Computed values

Within TASK, interstitial H in the GeO2/Ge(001) interface region (1.7 Å inside a-GeO2 from interface 1, coordinated by 1 O (q = +1) or 1 H (q = -1)) (remark: one site in one model; one charge is only metastable; its rebonding leaves an atom further out short of a bond; the defect moves or rebonds away from this site; the H stays a proton, with its electrons on the stack's own atoms; its depth differs with its charge; the same calculation in HSE06 missed its lab check) is found to have a 0/-1 trap level above the germanium valence band edge of -0.74 eV.